Simulation summary

crystal	symmetry	system	method	remark	result
AcB3O6	C2/c	-	r2SCAN	-	magnetic moment per atom 0.0 μB/atom
Bi₃Se₂S₂	C2/m, no. 12	(110) surface	r²SCAN+rVV10	-	surface energy 0.1 J/m^2
TiRe	Pm3̄m, no. 221	(221) surface	PBEsol	-	surface energy 3.3 J/m^2
Ag₃Cr₄S₈	R3m, no. 160	-	r2SCAN	-	volume per atom 19 Å3/atom
Cs7AsTe2	P63/mmc	-	r²SCAN+rVV10	-	B0 12 GPa
Y₂NS	R3̄m, no. 166	-	r2SCAN	-	formation energy -2.1 eV per atom
Ta2Pd2C	P-3m1	-	r2SCAN	-	B0 204 GPa
LiMgTiSbO₆	R3, no. 146	-	r2SCAN	-	volume per atom 11 Å3/atom
Li3Ba3Sm2ScO9	Pnma	-	r²SCAN+rVV10	-	shear modulus of elasticity 59 GPa; tensile modulus 151 GPa
Ba₆Bi₃O	Cmc2₁, no. 36	-	r²SCAN+rVV10	-	formation energy -1.4 eV per atom
W₂TeSe₂S	P3m1, no. 156	(101̄3) surface	r²SCAN+rVV10	may be polar	surface energy 1.1 J/m^2
K₂Ge₂SiO₇	P2₁, no. 4	(001) surface	r2SCAN	-	surface energy 0.5 J/m^2
MgSnP₂	Pna2₁, no. 33	(210) surface	r2SCAN	-	surface energy 0.8 J/m^2
GdBi₁₁S₆O₃₀	P1, no. 1	-	a learned potential, on a structure that the potential relaxed and DFT didn't	-	mean atomic volume of the structure optimised with a machine-learned potential and not with DFT 13.88 Å3/atom; MLIP formation energy (MLIP-relaxed structure, no DFT relaxation) -1.447 eV per atom; ΔE_MLIP vs. competing phases (MLIP-relaxed, not DFT-relaxed) 84 meV atom⁻¹
HfTiSiN₄	P4₁22, no. 91	(210) surface	r2SCAN	-	surface energy 1.7 J/m^2
α-BaZn₂As₂	Pnma, no. 62	-	r²SCAN+rVV10	-	magnetic moment per atom 0.0 μB/atom